DFT results

* Mg4Pd3In (P4/mmm): PET-OMat-S (machine-learned potential) (remark: doubtful: it relaxed to a cell whose proportions differ from the given one's by over 8%) bulk modulus 76 GPa